Simulation summary

formula  case  method  remark  s-channel spin population in the atom's projector augmented-wave sphere [electrons]  l = 1 projected spin population in the atom's PAW augmentation sphere [electrons]  d-orbital spin population in the atom's PAW sphere [electrons]
amorphous InGaZnO₄ generated with a cooling rate of 270 K/ps  In atom (neighbours O at 2.07, 2.10, 2.15 and 2.29 Å; nearest metal Zn at 3.16 Å; 2.15 Å from the defect) with the most spin in its sphere at an O vacancy (charge +1; the missing O was bonded to 2 In and 1 Zn; nearest metals Zn at 1.9 Å, In at 2.2 Å, In at 2.5 Å, Zn at 2.8 Å and Zn at 3.1 Å)  HSE06 on r2SCAN geometries  a learned potential made the glass; this form is never the stable one in HSE06  0.113  0.067  0.007